Computed values

## α-cristobalite SiO2(101) with single silanols (one OH per surface Si) at 4.9 per nm², reaction O-ZnCl* + Sb(SiMe3)3 → O-Zn(Sb(SiMe3)2)* + SiMe3Cl (ligand swap with a co-reactant; following O-H* + ZnCl2 → O-ZnCl* + HCl; the grafted Zn is bonded to one O and one OH of the surface), periodic surface cell, 1.63 nm²
ωB97M-V//r2SCAN+rVV10 results
remark: not checked against measurements; a lower path may exist
energy barrier measured from the adsorbed state: 1.52 eV
apparent activation energy (TS relative to the separated reactants): -0.07 eV
reverse barrier from the adsorbed products: 1.22 eV

## a-HfSiO4, reaction Hf-O + CH3OH → Hf-OCH3 + H-O of one molecule with one Hf-O bond, reaction at one typical 2.19 Å bond, where the attacked Hf has 7 O ligands and the departing O binds 1 Si and 2 Hf at 87° and 136° to that bond
r2SCAN+rVV10 results
remark: barely checked against measurements; a learned potential made the glass; other bonds change too; probably about 0.2 eV too low, to judge by coupled cluster on molecules; the search is unsure in glasses with a metal; includes the molecule's move from another atom, where it may react more easily; the attacked bond doesn't fully break
ETS − E(lowest state of the molecule beside the bond): 2.95 eV

## a-SiC:H (42 at.% H, Si40C44H60), reaction Si-H + H2S → Si-SH + H2 of one molecule with one Si-H bond, bond with min. ETS among those tested
rev-vdW-DF2 on r2SCAN+rVV10 geometries results
remark: barely checked against measurements; the glass is a bond-switching model; probably about 0.2 eV too low, to judge by coupled cluster on molecules
ETS − E(lowest state of the molecule beside the bond): 1.38 eV

## silicon (001)-2x1 passivated with hydrogen except at the sites involved, reaction GeH3SiH3(g) → GeH2SiH3* + H* (dissociative adsorption) at the two atoms of one dimer (bare Si and bare Si), slab area 2.36 nm² per cell
HSE06-D3(BJ)//r2SCAN+rVV10 with a ωB97M-V cluster correction results
remark: r2SCAN+rVV10 missed its lab check on barriers
reaction barrier with respect to the adsorbed initial state: 0.32 eV
ΔE‡ relative to separated reactants: -0.28 eV
reverse barrier: 2.52 eV
effective barrier (largest climb from any state to a later one along the reaction path): 0.32 eV

## otherwise H-covered Ge(110), reaction SnH3* + H* → SnH2* + H2(g) (elimination from an adsorbed fragment; the group's H leaves with the other site's H) at two bonded surface atoms (Ge-SnH3 and Ge-H), 1.36 nm² cell
HSE06-D3(BJ)//r2SCAN+rVV10 with a ωB97M-V cluster correction results
remark: not checked against measurements
ΔE‡: 1.84 eV
reverse barrier from the adsorbed products: 0.53 eV

## hexacoordinate site on the (100) face of ScF3, ligand transfer F* + Hacac → acac* + HF, which hands acac to a top Sc atom (originally bonded to 6 F), 1.62 nm^2 surface supercell
HSE06-D3(BJ)//r2SCAN+rVV10 results
remark: r2SCAN+rVV10 missed its lab check on barriers; a higher saddle may lie on the way; a lower path may exist; the barrier may be largely the molecule's release from another site; the saddle covers only part of the step
energy barrier from the adsorbed state: 0.80 eV
energy of the transition state relative to the isolated reactants: -1.01 eV
reverse barrier from the adsorbed products: 0.16 eV

## H-terminated InN(0001) apart from the reaction site, reaction CH3* + H* → CH2* + H2(g) (elimination from an adsorbed fragment; the group's H leaves with the other site's H) at two neighbouring top atoms (In-CH3 and In-H), H on 3 of every 4 surface atoms, 1.30 nm² slab cell
r2SCAN+rVV10 results
remark: not checked against measurements
ΔE‡: 2.16 eV
reverse barrier from the adsorbed products: 0.71 eV

## surface-fluorinated rutile-type SnO2(110) with an areal F density of 9.3 nm⁻², ligand transfer F* + AlCl(CH3)2 → Cl* + AlF(CH3)2, which hands Cl to a top Sn atom (originally bonded to 5 O and 1 F), 1.29 nm^2 surface supercell
RPBE//r2SCAN+rVV10 results
remark: r2SCAN+rVV10 missed its lab check on barriers; a barrierless path may exist; a higher saddle may lie on the way; a lower path may exist; a structure isn't fully relaxed; its electronic state is in doubt; other bonds change too; sensitive to the slab's thickness; the path was followed in a higher electronic state; the saddle covers only part of the step
Ea from the initial state of the path: 1.92 eV
energy of the transition state relative to the isolated reactants: 0.19 eV

## a-As2Se3, reaction As-Se + HCl → As-Cl + H-Se of one molecule with one As-Se bond, mean of representative bonds, n = 3
r2SCAN+rVV10 results
remark: barely checked against measurements; a learned potential made the glass; probably about 0.2 eV too low, to judge by coupled cluster on molecules; many such bonds gave no path; at some sites a higher saddle may lie on the way
ETS − E(lowest state of the molecule beside the bond): 0.57 eV

## diamond (110) (H-terminated apart from the reacting site), reaction H(g) + NH2* → NH* + H2(g) (abstraction by a radical) at a surface C atom, H bonded to a neighbouring C, A = 1.07 nm² per cell
RPBE//r2SCAN+rVV10 results
remark: r2SCAN+rVV10 missed its lab check on barriers
energy barrier measured from the adsorbed state: 0.03 eV
apparent activation energy (TS relative to the separated reactants): 0.01 eV
reverse barrier from the adsorbed products: 0.61 eV
maximum uphill energy along the full pathway through desorption, from any state to any later one: 0.03 eV

## amorphous La2O3, reaction La-O + NH3 → La-NH2 + H-O of one molecule with one La-O bond, at one 2.55 Å bond picked for a low transition state, with the attacked La bonded to 6 O, and the leaving O to 4 La at angles of 89°, 94° and 122° to the bond
r2SCAN+rVV10 results
remark: barely checked against measurements; a learned potential made the glass; other bonds change too; probably about 0.2 eV too low, to judge by coupled cluster on molecules; the search is unsure in glasses with a metal; next to no barrier is left with zero-point energy; the attacked bond doesn't fully break
ETS − E(lowest state of the molecule beside the bond): 0.09 eV

## W(110), with half a layer of O in threefold hollows (2×1), reaction H2 → H* + H* (dissociative adsorption), 1.13 nm² cell
r2SCAN+rVV10 results
remark: this method missed its lab check on barriers; a barrierless path may exist
energy barrier measured from the adsorbed state: 0.06 eV
apparent activation energy (TS relative to the separated reactants): 0.00 eV
reverse barrier: 1.10 eV
overall reaction barrier, maximum energy rise from any state to a subsequent state: 0.06 eV

## β-Si3N4(0001) surface with 6.0 NH2/nm² and 6.0 NH/nm², reaction N-H* + As(NMe2)3 → N-As(NMe2)2* + HNMe2 (first ligand exchange), slab area 1.50 nm² per cell
r2SCAN+rVV10 results
remark: this method missed its lab check on barriers
reaction barrier with respect to the adsorbed initial state: 1.31 eV
ΔE‡ relative to separated reactants: 0.66 eV
reverse barrier from the adsorbed products: 0.12 eV

## hydroxylated wurtzite ZnO(10-10), with 3.0 terminal OH, 3.0 bridging OH and 3.0 H2O per nm², reaction O-H* + BCl3 → O-BCl2* + HCl (first ligand exchange), 1.34 nm² cell
ωB97M-V//r2SCAN+rVV10 results
remark: r2SCAN+rVV10 missed its lab check on barriers; other bonds change too; the products lie above the transition state; the saddle covers only part of the step
energy barrier measured from the adsorbed state: 0.45 eV
apparent activation energy (TS relative to the separated reactants): -1.51 eV

## otherwise clean Si(001)-2×1 with a top layer of Ge, reaction SbH* → Sb* + H* (decomposition of an adsorbed fragment; the group's H moves to a surface Ge atom that is two bonds from its site) bridging the two atoms of one dimer (Ge and Ge), slab area 2.36 nm² per cell
r2SCAN+rVV10 results
remark: this method missed its lab check on barriers; a spin crossing wasn't calculated; the path was followed in a higher electronic state
reaction barrier: 0.73 eV
reverse barrier: 0.78 eV

## clean (110) surface of InP, reaction As(CH3)3(g) → As(CH3)2* + CH3* (dissociative adsorption; As(CH3)2 goes to the P atom and CH3 to the In atom) at two bonded surface atoms (bare In and bare P), slab area 1.47 nm² per cell
r2SCAN+rVV10 results
remark: this method missed its lab check on barriers; a higher saddle may lie on the way; a lower path may exist
reaction barrier with respect to the adsorbed initial state: 2.61 eV
ΔE‡ relative to separated reactants: 1.43 eV
reverse barrier: 2.49 eV